Simulation summary

formula, symmetry, case, theory, remark, result
Hg₂MnZnS₂Se₂, "P1, triclinic", +1.5% biaxial strain in the (001) plane, r²SCAN+rVV10, -, magnetization M 0.0 μ_B/atom
CaScCu₂Ge₂, "P3̄m1, trigonal", -, vdW-DF3-opt2, -, cell volume per atom 18 Å3/atom
hexagonal MnCoGe, P63/mmc, -, PET-OMat-S (machine-learned potential), -, cell volume per atom 12 Å3/atom
ZrPt₂SSe₅, "P3m1, trigonal", -, HSE06+D3(BJ), without LO-TO splitting, highest phonon wavenumber at q = 0 (without LO–TO splitting) 338 cm⁻¹
HfAu₅Al₄, "P4/mmm, tetragonal", -, HISS, -, cell volume per atom 17 Å3/atom
ordered Ta₀.₅Nb₁.₅CN, "P6̄m2, hexagonal", -, PBEsol, without LO-TO splitting, highest phonon wavenumber at q = 0 (without LO–TO splitting) 740 cm⁻¹
In3Ga3Sb4As2, P3m1, -, r2SCAN, -, formation energy per atom -0.2 eV atom⁻¹
MgYZn₂Hg, "I4̄m2, tetragonal", -, MACE-MPA-0 (machine-learned potential), doubtful: the cell is unstable against strain in DFT, elastic constant C11 59.12 GPa; elastic constant C12 75.66 GPa; elastic constant C13 47.93 GPa; elastic constant C33 100.7 GPa; elastic constant C44 37.17 GPa